With r²SCAN, we obtain for cubic La$_{12}$Rh$_{6}$Sn in Im$\bar{3}$ a lightness (L*) of 77, an a* of 3, a b* of 2 and a C* of 3. With r²SCAN, we obtain for monoclinic AuLa$_{6}$Pt$_{5}$ in C2/m a C$_{abs}$/V of a small sphere in water (400–700 nm) of 23 μm²/μm³ and a C$_{abs}$/V of a small sphere in water (700–1350 nm) of 4.0 μm²/μm³. With r2SCAN+U, we obtain for tetragonal CuO$_{6}$RuSr$_{2}$ in I4/m a real permittivity ε′ at 633 nm of 6.3 and an imaginary part of the dielectric function at 633 nm of 5.9. Calculations on orthorhombic Cs$_{3}$NaPb$_{4}$ in Cmcm with HSE yield a computed smallest valence-to-conduction band separation at the same k-point of 1.10 eV, a computed band gap in the presence of spin-orbit coupling of 0.83 eV and a computed smallest direct gap including spin–orbit coupling (SOC) of 0.99 eV. Calculations on monoclinic S$_{12}$Sn$_{5}$Ti$_{3}$ in Pm with r2SCAN+rVV10 yield a shear elastic modulus of 21.4 GPa, a Young modulus of 53.4 GPa, a Poisson's coefficient ν of 0.25, a density of 4.22 g/cm³, a bulk modulus B of 32.8 GPa and a universal elastic anisotropy index of 1.3. With r2SCAN+U+rVV10, we obtain for triclinic C$_{12}$H$_{20}$Ca$_{2}$CuN$_{6}$O$_{22}$ in P$\bar{1}$ a formation enthalpy of -0.91 eV atom⁻¹. Calculations on trigonal Cs$_{3}$GdO$_{6}$Sb$_{2}$ in P$\bar{3}$m1 with HSE yield a computed band-gap energy of 3.80 eV. With r²SCAN, we obtain for tetragonal In$_{2}$SnY in I$\bar{4}$m2 an average partial charge on yttrium by Bader partitioning of 1.47 e, an average partial charge on indium by Bader partitioning of -0.38 e and an average partial charge on tin by Bader partitioning of -0.70 e. Calculations on orthorhombic CoLa$_{2}$NiSn$_{4}$ in Amm2 with r²SCAN (remark: metallic, and in good metals electrons carry most of the heat) yield a Pugh's ductility index (B/G) of 1.95, a compressional wave velocity of 4.14 km/s, a S-wave velocity V$_{S}$ of 2.29 km/s, an average acoustic velocity of 2.55 km/s, a Debye temperature of 264 K and a κ$_{ph}$,min of 0.59 W m-1 K-1. Calculations on tetragonal MgPdPtZn in I$\bar{4}$m2 with r²SCAN yield a formation enthalpy of -0.73 eV atom⁻¹. Calculations on cubic Cr$_{4}$HfTi in F$\bar{4}$3m with r²SCAN yield a shear elastic modulus of 73.6 GPa, a Young modulus of 197 GPa, a Poisson's coefficient ν of 0.34, a density of 8.62 g/cm³, a bulk modulus B of 206 GPa and a universal elastic anisotropy index of 0.06. With r²SCAN, we obtain for monoclinic Ca$_{3}$In$_{2}$Sn$_{4}$ in C2/m a DOS at E$_{F}$ of 0.18 per eV per atom.